DFT results

Formula & Space group & Case & Theory & Result \\
\hline
CsLaO2 & P63/mmc & - & r²SCAN & wavenumber of the lowest-lying optical phonon at the Brillouin zone centre (negative if imaginary) 38.77 cm-1 \\
ordered Sc0.4In0.2Al0.4N & C2/m, No. 12 & +2% biaxial strain in the (001) plane, other dimensions held & PBEsol & wavenumber of the lowest-lying optical phonon at the Brillouin zone centre (negative if imaginary) 74.86 cm-1; average electronic part of the relative permittivity 8.023; mean long-wavelength refractive index 2.833 \\
ordered Cd0.25Mg0.75S0.5Te0.5 & Pm, No. 6 & - & LDA & wavenumber of the lowest-lying optical phonon at the Brillouin zone centre (negative if imaginary) 37.07 cm-1 \\
Fe3GaAl2 intermetallic & P4/mmm, No. 123 & -2.4% biaxial strain in the (001) plane & PBEsol & wavenumber of the lowest-lying optical phonon at the Brillouin zone centre (negative if imaginary) 161.4 cm-1 \\
γ-TiCu & - & +2.4% biaxial strain in the (100) plane, other dimensions held & HSE06 & wavenumber of the lowest-lying optical phonon at the Brillouin zone centre (negative if imaginary) 167.7 cm-1 \\
cadmium lead telluride CdPb3Te4 & Pmm2, No. 25 & - & HSE06 & wavenumber of the lowest-lying optical phonon at the Brillouin zone centre (negative if imaginary) 17.94 cm-1 \\
Pb3Sn2S3Se2 & R3m & - & r²SCAN & wavenumber of the lowest-lying optical phonon at the Brillouin zone centre (negative if imaginary) -39.55 cm-1 \\
Ba2TlSbO6 & I4/m, No. 87 & at 12 GPa & PBEsol & wavenumber of the lowest-lying optical phonon at the Brillouin zone centre (negative if imaginary) 71.36 cm-1 \\
Ta5Pt intermetallic & C2/m, No. 12 & - & EAM (force field) & wavenumber of the lowest-lying optical phonon at the Brillouin zone centre (negative if imaginary) 68.79 cm-1 \\
ordered Sn0.4Si0.6 & Imm2, No. 44 & at 4.5 GPa & r²SCAN & wavenumber of the lowest-lying optical phonon at the Brillouin zone centre (negative if imaginary) 36.64 cm-1 \\
AgCu5 intermetallic & P4/mmm, No. 123 & +1.5% uniaxial strain along [110], other dimensions held & r²SCAN & wavenumber of the lowest-lying optical phonon at the Brillouin zone centre (negative if imaginary) 75.86 cm-1 \\
Cs2NaZnF6 & Fm-3m & at 4 GPa & r²SCAN & wavenumber of the lowest-lying optical phonon at the Brillouin zone centre (negative if imaginary) 88.21 cm-1 \\
barium copper phosphide BaCu2P4 & I4/mmm, No. 139 & - & BEEF-vdW & wavenumber of the lowest-lying optical phonon at the Brillouin zone centre (negative if imaginary) 67.87 cm-1 \\
IrN2 & P21/c & -2.4% uniaxial strain along [010] & r²SCAN & wavenumber of the lowest-lying optical phonon at the Brillouin zone centre (negative if imaginary) 179.1 cm-1 \\
cesium sodium rhodium fluoride Cs2NaRhF6 & Fm-3m, No. 225 & - & r²SCAN & wavenumber of the lowest-lying optical phonon at the Brillouin zone centre (negative if imaginary) 77.00 cm-1; average electronic part of the relative permittivity 2.484; mean long-wavelength refractive index 1.576; birefringence (ne − no) 0.000 \\
lanthanum copper antimonide LaCuSb & P6_3/mmc, No. 194 & - & PBEsol & wavenumber of the lowest-lying optical phonon at the Brillouin zone centre (negative if imaginary) 48.39 cm-1; phonon resistivity ρph perpendicular to c at room temperature 74.90 micro-ohm cm; phonon resistivity ρph parallel to c at room temperature 119.5 micro-ohm cm; dimensionless electron–phonon coupling λel-ph 0.712; electronic mean free path at room temperature 2.065 nm \\